Simulation summary

optPBE-vdW predicts that a neutral H_i center in Sc6In2N in Fm-3m, no. 225 (36 atoms per supercell, pure elements as reference) (remark: doubtful: it includes the strain energy of another functional's geometry) has a ΔE_f of -0.70 eV.

hybrid DFT (HSE06) predicts that a neutral Va_Pd center (site 2 of 4) in YZr2Pd9 in P4/mmm, no. 123 (24 atoms per supercell, pure elements as reference) (remark: doubtful: it includes the strain energy of another functional's geometry) has a ΔE_f of 2.56 eV.

DFT (r2SCAN) predicts that a neutral Va_Cd center (site 3 of 4) in Cd4Hg3Se3Te4 in Cm, no. 8 (42 atoms per supercell, pure elements as reference) (remark: doubtful) has a ΔE_f of 3.20 eV.

PET-OMat-S (machine-learned potential) gives a neutral S_i center in GeBi4S7 in Cm, no. 8 (36 atoms per supercell, pure elements as reference) (remark: doubtful: it includes the strain energy of another functional's geometry) a ΔE_f of 1.13 eV.

hybrid DFT (HSE06) gives a neutral P_Al center (site 2 of 3) in Al3NP2 in P-4m2, no. 115 (48 atoms per supercell, pure elements as reference) (remark: doubtful: it includes the strain energy of another functional's geometry) a ΔE_f of 3.14 eV.

DFT (r2SCAN) gives a neutral Va_Y center in YTiAu6 in Pmm2, no. 25 (32 atoms per supercell, pure elements as reference) a ΔE_f of 3.93 eV.

DFT (PBEsol) predicts that a neutral Sb_As center (site 4 of 5) in In3Al4As5Sb2 in Cm, no. 8 (42 atoms per supercell, pure elements as reference) has a ΔE_f of 0.49 eV.

r2SCAN+SOC predicts that a neutral In vacancy (4-fold site) in BaAuIn3 in I4mm (25-atom cell, from the pure elements) (remark: doubtful: it includes the strain energy of another functional's geometry) has a ΔE_f of 1.27 eV.

DFT (PBEsol) gives a neutral Va_Au center in NiAu2Sb6 in P-31m, no. 162 (27 atoms per supercell, pure elements as reference) a ΔE_f of 0.76 eV.

DFT (PBEsol) predicts that a neutral Va_H center in magnesium iron hydride in Fm-3m, no. 225 (36 atoms per supercell, pure elements as reference) has a ΔE_f of 1.49 eV.

DFT (r2SCAN) predicts that a neutral Va_Ru center in RuOsTe4 in P2/m, no. 10 (24 atoms per supercell, pure elements as reference) has a ΔE_f of 2.15 eV.

DFT (PBEsol) gives a neutral H_i center in lithium iodate in P3, no. 143 (30 atoms per supercell, pure elements as reference) (remark: doubtful: two programs disagree under PBEsol) a ΔE_f of 0.61 eV.

DFT (r2SCAN) predicts that a neutral Si-on-Ge antisite (site 2 of 2) in Ge2Si3C3 in Pm (32-atom cell, from the pure elements) has a ΔE_f of -0.33 eV.

DFT (PBEsol) predicts that a neutral Rh_In center in RhPt5In2 in Pbam, no. 55 (32 atoms per supercell, pure elements as reference) has a ΔE_f of 1.56 eV.

r2SCAN+D3(BJ) gives a neutral C_i center in Hf4Nb2C3N3 in P2/m, no. 10 (24 atoms per supercell, pure elements as reference) (remark: doubtful: it includes the strain energy of another functional's geometry) a ΔE_f of 5.15 eV.

hybrid DFT (HSE06) predicts that a neutral Rb_i center in glaserite-type Rb3NaRu2O8 (28 atoms per supercell, pure elements as reference) (remark: doubtful: it includes the strain energy of another functional's geometry) has a ΔE_f of 2.44 eV.